{"compound": "low quartz (O₂Si)", "system": "Zr–H defect pair (Zr(Si)–Hᵢ), charge -1, atom: Si with 4 O at 1.63 to 1.67 Å and 1 H at 1.74 Å, 1.7 Å from the defect", "method": "r2SCAN", "QTAIM atomic charge of Si in the ground state [e]": 3.19, "Δq_Bader(Si) relative to the pristine bulk [e]": -0.04}
{"compound": "rutile (O₂Ti)", "system": "Zn at the Ti position (ZnTi), charge -2, atom: O with 2 Ti at 1.87 to 1.88 Å and 1 Zn at 2.07 Å, 2.1 Å from the defect", "method": "r2SCAN", "QTAIM atomic charge of O in the ground state [e]": -1.15, "Δq_Bader(O) relative to the pristine bulk [e]": 0.02}
{"compound": "gaseous SiCl2BrI", "system": "name: bromodichloroiodosilane", "method": "ωB97M-V//ωB97X-D3(BJ)", "ionization energy without geometry relaxation [eV]": 10.03, "adiabatic IP [eV]": 9.77}
{"compound": "N₂ adsorbed on OH-terminated amorphous Al₂O₃ (7.2 OH nm⁻²)", "system": "coverage 0.90 per nm², intact", "method": "ωB97M-V//r2SCAN+rVV10", "remark": "not checked against measurements; one small patch, and a learned potential made the glass; the surface is metastable, as it has a lower form", "adsorbate binding energy Eb (more negative = stronger binding) [eV]": -0.22}
{"compound": "interstitially incorporated H₂ molecule in amorphous indium-zinc oxide (In:Zn molar ratio of 5:1)", "system": "mean over sites beside voids", "method": "HSE06 + transition-state theory with r2SCAN prefactors", "remark": "a learned potential made the glass; not checked against measurements", "log10 hop frequency per second over the lowest barrier taking H₂ to one H bonded to a metal plus a hydroxyl, charge 0, 100 °C": 4.0, "log10 hop frequency per second over the lowest barrier taking H₂ to one H bonded to a metal plus a hydroxyl, charge 0, 250 °C": 6.4, "log10 hop frequency per second over the lowest barrier taking H₂ to one H bonded to a metal plus a hydroxyl, charge 0, 400 °C": 7.8}
{"compound": "H-Ge(110) surface with each top Ge atom singly terminated", "system": "etch step (*Ge)(*GeH)GeF2 + F2(g) → (*Ge)GeF3 + *GeHF (F2 breaking the Ge-Ge chain bond; once the site has reacted with 1 HF), 1.36 nm² cell", "method": "r2SCAN+rVV10", "ZPE correction to ΔE_rxn (product relative to separated reactants) [eV]": 0.07}
{"compound": "clean (2×2)-reconstructed GaAs(111)B surface", "system": "reaction Ga(CH3)3(g) → Ga(CH3)2* + CH3* (dissociative adsorption) at two atoms of one trimer (bare As and bare As), 1.66 nm² cell", "method": "HSE06-D3(BJ)//r2SCAN+rVV10", "remark": "not checked against measurements", "E_ads before reaction (negative = bound) [eV]": -0.71, "product energy referenced to the separated reactants, at the energetically preferred site found [eV]": -1.17}
{"compound": "isolated neutral Fe–Os diatomic system", "system": "lowest electronic state found, relative to the separate atoms", "method": "scalar-relativistic PBE0", "remark": "not checked against measurements", "pair potential V(r) at r = 0.7 Å [eV]": 706.3, "pair potential V(r) at r = 0.8 Å [eV]": 393.3, "pair potential V(r) at r = 0.9 Å [eV]": 225.9}
{"compound": "uncovered (111) face of CoSi₂ with a terminal silicon–cobalt–silicon trilayer", "system": "F atom (bonded to Si of the surface) of reacted hexafluorobutadiene (split into C4F5 (on Co and Si) and F (on Si)), coverage 0.91 per nm²", "method": "r2SCAN on r2SCAN+rVV10 geometries", "remark": "other products may be lower", "atoms-in-molecules (AIM) charge on F in the ground state [e]": -0.85, "q_Bader(F) with the core hole (hole charge included) [e]": -0.07, "ΔN_Bader of the adsorbate (core-hole state minus ground state, overestimates charge transfer)": 0.34}
{"compound": "SbSnTi", "space_group": "#70", "system": "r2SCAN structure, axes a < b < c", "method": "r2SCAN with spin–orbit coupling", "product of bulk resistivity and electron mean free path for current along a, with constant mean free path [×10⁻¹⁶ Ω m²]": 20.3, "b-axis ρ₀λ figure of merit in the constant-mean-free-path approximation [×10⁻¹⁶ Ω m²]": 18.8, "ρ₀λ product along c (constant mean free path approximation) [×10⁻¹⁶ Ω m²]": 28.4, "resistivity times electron mean free path (same λ for all states, from the directional mean of the conductivity) [×10⁻¹⁶ Ω m²]": 21.8}
{"compound": "CCHCHCCHC adsorbed on Rh(111) with an N precoverage of 4.0 nm⁻²", "system": "1.01 nm² cell", "method": "RPBE//rev-vdW-DF2", "remark": "the same calculation in rev-vdW-DF2 missed its lab check on clean surfaces; the layer rearranges into a higher form than its reference, and a lower one may exist", "formation energy w.r.t. CH₄(g) + H₂(g) [eV]": 9.22, "adsorption energy penalty vs. the clean surface (positive = weaker binding) [eV]": 0.89}
{"compound": "amorphous In-Ga-Zn oxide (In:Ga:Zn = 5:1:3)", "system": "Zn atom (bonded to 3 O; to 4 O without the defect; 2.32 Å from the defect) at an O vacancy holding one H (charge +1; as H on metal; the missing O was bonded to 1 Ga and 2 Zn; nearest metals Ga at 1.8 Å, Zn at 2.0 Å, Zn at 2.3 Å, Zn at 2.9 Å and Zn at 3.2 Å)", "method": "HSE06 on r2SCAN geometries", "remark": "such values missed their lab check; a learned potential made the glass", "⁶⁷Zn NMR quadrupolar coupling parameter C_Q [MHz]": 47.6}
{"compound": "low-density amorphous InGaZnO₄ (5.24 g/cm³)", "system": "Zn atom (bonded to 4 O; to 5 O without the defect; 3.84 Å from the defect) at an O vacancy (charge +2; the missing O was bonded to 2 In and 1 Zn; nearest metals In at 2.0 Å, In at 2.1 Å, Zn at 2.3 Å, Ga at 3.1 Å and Zn at 3.2 Å)", "method": "r2SCAN", "remark": "not checked against measurements; a learned potential made the glass; includes a lasting rearrangement of the glass; without the cell's charged background, about 0.2 eV higher per unit of positive charge; with the core hole its sign may differ", "Zn 1s BE shift (initial state only) vs. mean Zn BE of the defect-free film [eV]": 0.30, "change in the atom's initial-state Zn 1s binding energy on introducing the defect [eV]": 0.17}
{"compound": "gas-phase release of a singly charged chlorine cation from CH₂ClCH₂Cl⁺ to form CH₂ClCH₂", "system": "parent molecule: 1,2-dichloroethane", "method": "ωB97M-V//ωB97X-D3(BJ)", "remark": "not checked against measurements", "dissociation energy (T = 0 K) [eV]": 6.02}
{"compound": "monoclinic HfO₂", "system": "Au interstitial defect (Auᵢ), net spin 1 μB at charge 0 and 0 μB at charge -1", "method": "HSE06", "remark": "one charge is never the lowest (negative U); one vibration describes it poorly; such values missed their lab check", "SHR in charge state 0, from the geometry of charge state -1": 67, "effective mode energy in charge state 0, one-dimensional 0/-1 configuration coordinate [meV]": 21, "SHR in charge state -1, from the geometry of charge state 0": 49, "effective mode energy in charge state -1, one-dimensional 0/-1 configuration coordinate [meV]": 20, "emission FWHM at 0 K for electron capture in charge state 0 [eV]": 0.39}
{"compound": "AlNi", "space_group": "#221", "system": "Rh at the Al position (RhAl)", "method": "r2SCAN + defect scattering theory", "remark": "not checked against measurements", "residual resistivity increase per at.% of defects, dilute limit [μΩ cm per at.%]": 8.28}
{"compound": "aqueous [Ga(H₃SiO₄)₂(H₂O)₄]⁺ ion", "system": "octahedral, singlet, ligand bound by 2 O, protonated at O ×6; ligand, in any protonation state: silicate", "method": "B3LYP-D4/C-PCM with no outer waters", "oxygen–hydrogen bond length for the most positive hydrogen [Å]": 0.971, "ZPVE [kJ mol⁻¹]": 519.4, "CN of Ga": 6}
{"compound": "lone Pt atom on unsupported monolayer 1H-MoS₂ with one S vacancy on the upper face, under 6% in-plane biaxial tension", "system": "where it lands from below", "method": "r2SCAN+rVV10", "remark": "this method missed its lab check", "z − z_mid, with z_mid the mid-plane of the sheet [Å]": -1.19}
{"compound": "wz-AlN:Mg,Ta with 8.33% Mg and 4.17% Ta as percentages of all cation sites", "system": "stress-free, one quasi-random Al42Mg4Ta2N48 cell, lowest unconstrained path found for polarization reversal in 48 formula units", "method": "LDA", "remark": "not checked against measurements", "energy barrier to polarisation reversal, ΔEb [meV per formula unit]": 83.9}
{"compound": "a Si dangling bond (backed by two N and one O) near the interface of Si2N2O on Si(001)", "system": "3.4 Å into the amorphous Si2N2O from interface 2, Fermi level at the VBM of Si, against H2 molecules", "method": "HISS", "remark": "one site in one model; not checked against measurements", "defect formation energy with the hydrogen-passivated site as the starting structure, charge +1 [eV]": -0.45, "defect formation energy with the hydrogen-passivated site as the starting structure, charge 0 [eV]": 1.54, "defect formation energy with the hydrogen-passivated site as the starting structure, charge -1 [eV]": 3.40}
{"compound": "near-interface O vacancy in Al₂O₃/GaN(0001)", "system": "1.7 Å into the amorphous Al2O3 from interface 2, the N face, (000-1), of GaN against Al2O3, at a site bonded to 3 Al", "method": "HISS", "remark": "one site in one model; the defect moves or rebonds away from this site; a lower structure may be missing; the same calculation in HSE06 missed its lab check", "energy of the +2/0 transition level relative to the valence-band edge of GaN [eV]": 2.66}
{"compound": "(2×1)-reconstructed Si(100) surface with one Si–OH and one Si–H per dimer, all Si–OH on the same side of the row", "system": "C atom (in C9H24HfN3; bonded to 3 H and C; one of 3 alike) of the adsorbed product of the step O-H* + Hf(NEtMe)4 → O-Hf(NEtMe)3* + HNEtMe, coverage 0.85 per nm²", "method": "PBEsol ΔSCF on r2SCAN+rVV10 geometries", "remark": "not checked against measurements; the product may have lower forms", "C 1s binding energy shift relative to C bonded to 3 H and one C in gas-phase Hf(NEtMe)4 [eV]": -0.78}
{"compound": "HexSH adsorbed on bare α-MoO3(010)", "system": "coverage 0.77 per nm², intact", "method": "RPBE-D3//r2SCAN+rVV10", "remark": "not checked against measurements; the gap nearly closes, so it's sensitive to the cell and method", "adsorbate binding energy Eb (more negative = stronger binding) [eV]": -0.51}
{"compound": "atomic F on Cu(111)", "method": "detailed balance with unit sticking on r2SCAN+rVV10//rev-vdW-DF2", "remark": "the same calculation in rev-vdW-DF2 missed its lab check on binding energies", "log10 of the desorption rate constant in s⁻¹ at 200 °C": -29.1, "log10 of the desorption rate constant in s⁻¹ at 300 °C": -21.5, "log10 of the desorption rate constant in s⁻¹ at 400 °C": -16.2}